[HSE06 on r2SCAN geometries] a-In–Ga–Zn–O with cation ratio In:Ga:Zn = 2:3:1, O atom (bonded to 3 Ga; to 1 In and 3 Ga without the defect; 2.73 Å from the defect) at an O vacancy holding two H (charge +2; as one H on metal and a hydroxyl; the missing O was bonded to 1 In and 2 Ga; nearest metals Ga at 1.8 Å, In at 2.2 Å, Ga at 2.5 Å, Ga at 3.4 Å and Ga at 3.8 Å) (remark: such values missed their lab check; a learned potential made the glass): quadrupole coupling C_Q of ¹⁷O = -3.49 MHz
[HSE06 on r2SCAN geometries] amorphous Ga-Zn oxide (Ga:Zn = 5:1), O atom (bonded to 2 Ga and 1 Zn at 1.83 to 2.05 Å) (the lower in coupling of 2 such), defect-free, quenched sample 4 (remark: such values missed their lab check; a learned potential made the glass): quadrupole coupling C_Q of ¹⁷O = 5.08 MHz
[r2SCAN] amorphous oxide of In and Ga in the atomic ratio 2:1, O atom (bonded to 3 In and 1 Ga; 2.74 Å from the defect) at an O vacancy (charge 0; the missing O was bonded to 3 In and 1 Ga; nearest metals In at 2.0 Å, In at 2.1 Å, In at 2.1 Å, Ga at 2.3 Å and Ga at 4.0 Å) (remark: such values missed their lab check; a learned potential made the glass; it may ionize in a larger cell): quadrupole coupling C_Q of ¹⁷O = 2.74 MHz, field-gradient asymmetry η = 0.81
[LAK on r2SCAN geometries] a-In–Ga–Zn–O with cation ratio In:Ga:Zn = 1:3:6, O atom (bonded to 1 In and 3 Zn; 2.73 Å from the defect) at an O vacancy with one H 4.2 Å away (charge -1; as H on metal; the missing O was bonded to 1 Ga and 3 Zn; the metals nearest to the vacant site are Zn at 1.4 Å, Zn at 1.4 Å, Zn at 1.6 Å, Zn at 3.4 Å and Zn at 3.4 Å) (remark: such values missed their lab check; a learned potential made the glass; metals trap two of the electrons, and in HSE06 such forms are almost never as stable as charge +1): quadrupole coupling C_Q of ¹⁷O = 2.33 MHz
[LAK on r2SCAN geometries] a-In–Ga–Zn–O with cation ratio In:Ga:Zn = 10:1:1, O atom (bonded to 3 In; to 4 In without the defect; 2.44 Å from the defect) at an O vacancy (charge +2; the missing O was bonded to 3 In; nearest metals In at 1.8 Å, In at 2.4 Å, In at 2.5 Å, In at 3.2 Å and In at 3.3 Å) (remark: such values missed their lab check; a learned potential made the glass): quadrupole coupling C_Q of ¹⁷O = 4.37 MHz
[r2SCAN] non-crystalline In2O3, O atom (bonded to 4 In; 3.10 Å from the defect) at an O vacancy holding one H (charge +1; as H on metal; the missing O was bonded to 4 In; nearest metals In at 2.0 Å, In at 2.4 Å, In at 2.5 Å, In at 2.6 Å and In at 3.4 Å) (remark: such values missed their lab check; a learned potential made the glass): quadrupole coupling C_Q of ¹⁷O = -1.74 MHz, field-gradient asymmetry η = 0.60
[HSE06 on r2SCAN geometries] a-In–Ga–Zn–O with cation ratio In:Ga:Zn = 1:1:4, O atom (bonded to 1 In, 1 Ga and 2 Zn at 2.00 to 2.15 Å), defect-free, quenched sample 6 (remark: such values missed their lab check; a learned potential made the glass): quadrupole coupling C_Q of ¹⁷O = 2.36 MHz
[HSE06 on r2SCAN geometries] amorphous oxide of In and Zn in the atomic ratio 1:5, O atom (bonded to 4 Zn; 3.18 Å from the defect) at interstitial H (charge +1; as a hydroxyl; nearest metals Zn at 2.3 Å, Zn at 2.4 Å, Zn at 2.6 Å, Zn at 2.7 Å and Zn at 2.8 Å) (remark: such values missed their lab check; a learned potential made the glass; includes a lasting rearrangement of the glass): quadrupole coupling C_Q of ¹⁷O = -1.98 MHz
[r2SCAN] amorphous oxide of In and Zn in the atomic ratio 2:1, O atom (bonded to 2 In and 2 Zn; 3.70 Å from the defect) at interstitial H (charge -1; as H on metal; nearest metals Zn at 1.6 Å, Zn at 2.2 Å, Zn at 2.7 Å, In at 2.8 Å and Zn at 3.0 Å) (remark: such values missed their lab check; a learned potential made the glass; usually not the lowest form at this charge; includes a lasting rearrangement of the glass): quadrupole coupling C_Q of ¹⁷O = -2.48 MHz, field-gradient asymmetry η = 0.42
[HSE06 on r2SCAN geometries] amorphous oxide of In and Zn in the atomic ratio 1:2, O atom (bonded to 4 Zn; 3.54 Å from the defect) at an O vacancy (charge +2; the missing O was bonded to 3 Zn; nearest metals Zn at 2.1 Å, Zn at 2.2 Å, Zn at 2.8 Å, Zn at 2.8 Å and Zn at 3.2 Å) (remark: such values missed their lab check; a learned potential made the glass): quadrupole coupling C_Q of ¹⁷O = 2.46 MHz
[LAK on r2SCAN geometries] a-In–Ga–Zn–O with cation ratio In:Ga:Zn = 1:4:1, O atom (bonded to 1 In and 2 Ga; 3.01 Å from the defect) at an O vacancy holding two H (charge +2; as one H on metal and a hydroxyl; the missing O was bonded to 1 In, 1 Ga and 1 Zn; nearest metals Ga at 2.1 Å, Zn at 2.2 Å, In at 2.7 Å, Ga at 2.8 Å and Zn at 3.1 Å) (remark: such values missed their lab check; a learned potential made the glass): quadrupole coupling C_Q of ¹⁷O = 6.15 MHz
[r2SCAN] amorphous oxide of In and Ga in the atomic ratio 1:1, O atom (bonded to 2 In and 1 Ga; 3.95 Å from the defect) at interstitial H (charge -1; as H on metal; nearest metals Ga at 1.5 Å, In at 2.0 Å, In at 2.8 Å, Ga at 3.1 Å and In at 3.5 Å) (remark: such values missed their lab check; a learned potential made the glass; usually not the lowest form at this charge): quadrupole coupling C_Q of ¹⁷O = -4.51 MHz, field-gradient asymmetry η = 0.68
[HSE06 on r2SCAN geometries] amorphous oxide of In and Zn in the atomic ratio 1:1, O atom (bonded to 3 In and 1 Zn; 3.64 Å from the defect) at interstitial H (charge -1; as a hydroxyl; nearest metals Zn at 2.3 Å, In at 2.5 Å, Zn at 2.5 Å, Zn at 2.7 Å and In at 3.0 Å) (remark: such values missed their lab check; a learned potential made the glass; it may ionize in a larger cell; metals trap two of the electrons, and in HSE06 such forms are almost never as stable as charge +1; includes a lasting rearrangement of the glass; the sign means little, as η is near 1): quadrupole coupling C_Q of ¹⁷O = -1.68 MHz
[r2SCAN] a-In–Ga–Zn–O with cation ratio In:Ga:Zn = 1:2:1, O atom (bonded to 3 Ga at 1.83 to 1.99 Å), defect-free, quenched sample 6 (remark: such values missed their lab check; a learned potential made the glass): quadrupole coupling C_Q of ¹⁷O = 5.73 MHz, field-gradient asymmetry η = 0.31
[LAK on r2SCAN geometries] amorphous oxide of In and Ga in the atomic ratio 1:5, O atom (bonded to 3 Ga; 3.36 Å from the defect) at interstitial H (charge +1; as a hydroxyl; nearest metals Ga at 2.3 Å, Ga at 2.6 Å, Ga at 2.8 Å, Ga at 2.8 Å and Ga at 2.8 Å) (remark: such values missed their lab check; a learned potential made the glass; the sign means little, as η is near 1): quadrupole coupling C_Q of ¹⁷O = 3.41 MHz
[r2SCAN] a-In–Ga–Zn–O with cation ratio In:Ga:Zn = 1:1:2, O atom (bonded to 2 In and 2 Zn; 2.05 Å from the defect) at an O vacancy (charge +2; the missing O was bonded to 4 Zn; nearest metals Zn at 1.9 Å, Zn at 2.2 Å, Zn at 2.4 Å, Zn at 2.7 Å and Zn at 2.9 Å) (remark: such values missed their lab check; a learned potential made the glass): quadrupole coupling C_Q of ¹⁷O = 1.51 MHz, field-gradient asymmetry η = 0.55
[HSE06 on r2SCAN geometries] a-In–Ga–Zn–O with cation ratio In:Ga:Zn = 5:1:6, O atom (bonded to 1 In and 3 Zn; 3.08 Å from the defect) at an O vacancy (charge 0; the missing O was bonded to 3 In and 1 Zn; nearest metals Zn at 1.6 Å, In at 2.1 Å, In at 2.3 Å, In at 2.8 Å and In at 2.9 Å) (remark: such values missed their lab check; a learned potential made the glass): quadrupole coupling C_Q of ¹⁷O = -2.80 MHz
[LAK on r2SCAN geometries] amorphous oxide of In and Zn in the atomic ratio 5:1, O atom (bonded to 3 In; to 4 In without the defect; 3.87 Å from the defect) at interstitial H (charge +1; as a hydroxyl; nearest metals Zn at 2.4 Å, In at 2.7 Å, In at 2.8 Å, In at 3.0 Å and In at 3.5 Å) (remark: such values missed their lab check; a learned potential made the glass): quadrupole coupling C_Q of ¹⁷O = 2.06 MHz
[HSE06 on r2SCAN geometries] a-In–Ga–Zn–O with cation ratio In:Ga:Zn = 3:2:1, O atom (bonded to 3 In and 1 Ga; 3.81 Å from the defect) at an O vacancy holding two H (charge 0; as two H on metals; the missing O was bonded to 2 In and 1 Ga; nearest metals Ga at 2.0 Å, In at 2.0 Å, In at 2.2 Å, Ga at 3.2 Å and Ga at 3.4 Å) (remark: such values missed their lab check; a learned potential made the glass): quadrupole coupling C_Q of ¹⁷O = -2.06 MHz
[LAK on r2SCAN geometries] amorphous In-Ga-Zn oxide (In:Ga:Zn = 2:1:3), O atom (bonded to 1 In, 2 Ga and 1 Zn; 2.76 Å from the defect) at interstitial H (charge -1; as a hydroxyl; nearest metals Zn at 2.4 Å, Ga at 2.5 Å, Ga at 2.5 Å, Ga at 2.6 Å and Zn at 3.3 Å) (remark: such values missed their lab check; a learned potential made the glass; metals trap two of the electrons, and in HSE06 such forms are almost never as stable as charge +1; includes a lasting rearrangement of the glass): quadrupole coupling C_Q of ¹⁷O = -4.02 MHz
[r2SCAN] non-crystalline Ga2O3, O atom (bonded to 3 Ga; 2.71 Å from the defect) (the lower in coupling of 2 such) at interstitial H (charge -1; as H on metal; nearest metals Ga at 1.6 Å, Ga at 2.3 Å, Ga at 3.0 Å, Ga at 3.1 Å and Ga at 3.2 Å) (remark: such values missed their lab check; a learned potential made the glass; usually not the lowest form at this charge): quadrupole coupling C_Q of ¹⁷O = 4.79 MHz, field-gradient asymmetry η = 0.27
[r2SCAN] amorphous Ga-Zn oxide (Ga:Zn = 1:2), O atom (bonded to 3 Zn; to 4 Zn without the defect; 3.01 Å from the defect) at an O vacancy (charge +2; the missing O was bonded to 1 Ga and 2 Zn; nearest metals Ga at 1.9 Å, Zn at 2.6 Å, Zn at 3.0 Å, Ga at 3.0 Å and Zn at 3.6 Å) (remark: such values missed their lab check; a learned potential made the glass): quadrupole coupling C_Q of ¹⁷O = 2.98 MHz, field-gradient asymmetry η = 0.56
[LAK on r2SCAN geometries] amorphous oxide of In and Ga in the atomic ratio 1:2, O atom (bonded to 2 In and 2 Ga; 3.08 Å from the defect) at an O vacancy (charge 0; the missing O was bonded to 1 In and 2 Ga; nearest metals In at 1.7 Å, Ga at 1.8 Å, Ga at 2.8 Å, Ga at 3.1 Å and In at 3.3 Å) (remark: such values missed their lab check; a learned potential made the glass; includes a lasting rearrangement of the glass): quadrupole coupling C_Q of ¹⁷O = 4.97 MHz
[LAK on r2SCAN geometries] amorphous oxide of Ga and Zn in the atomic ratio 1:1, O atom (bonded to 1 Ga and 3 Zn; 3.24 Å from the defect) at interstitial H (charge +1; as a hydroxyl; nearest metals Ga at 2.4 Å, Ga at 2.5 Å, Zn at 2.8 Å, Zn at 2.8 Å and Ga at 3.0 Å) (remark: such values missed their lab check; a learned potential made the glass; the sign means little, as η is near 1): quadrupole coupling C_Q of ¹⁷O = -1.79 MHz